Simulation summary

crystal	space group	functional	volume [Å³ per atom]
HgTlAlSeTe₃	P1, no. 1	r²SCAN	33
B₆P₂AsSb₃	P3m1, no. 156	HISS+SOC	15
Na₂GeBr₃Cl	Amm2, no. 38	GGA-PBEsol	28
ordered Nb₃Te₀.₅Se₀.₅	Pm-3, no. 200	vdW-DF3-opt1	17
ordered Zn₀.₅Cd₀.₅O	P-6m2, no. 187	GGA-PBEsol	13
Sr₆SnPbNF	F-43m, no. 216	revTPSS	29
ZnCrP₂O₇	P1, no. 1	HISS	11
GaAl6P7	I-4m2	r2SCAN+rVV10	20